crystal & system & functional & remark & mean CN_eff(Ge) & average length of the bonds formed by germanium [Å] & average Bader charge on the germanium atoms [e] & avg. bond-vector change (far from dopants) [Å] \\
\hline
a free-standing (111) film of 6 cation layers cut from polar orthorhombic (Pca21) ZrO2 & polar axis c, with 1 × (OH⁻ added on the positive face and H⁺ added on the negative face), doped with 1 Ge for Zr per 46 Å² cell, dopants in the middle layers & r2SCAN+rVV10 & not checked against measurements & 5.4 & 1.918 & 2.48 & 0.02 \\